Calculated properties

At the DFT-r2SCAN level, PdAs (Fm-3m, No. 225) shows a magnetization M of 0.0 μ_B/atom.